Calculated properties

tetragonal SrTiO3 [I4/mcm], Pt on Ti's site, charge -1, spin 1/2, about C1 symmetry, nucleus: Ti with 6 O at 1.81 to 2.06 Å, 3.94 Å from the atom with the most spin by HSE06 (remark: hardly checked against measurements for such a metal; some of the distortion may be the host's own) → principal value of A(⁴⁷Ti) with the smallest magnitude -5.31 MHz, ⁴⁷Ti hyperfine matrix eigenvalue with the second-largest absolute value -5.98 MHz, ⁴⁷Ti principal hyperfine coupling constant (largest in magnitude) -10.9 MHz, core spin-polarisation contribution to the ⁴⁷Ti Fermi contact term 3.24 MHz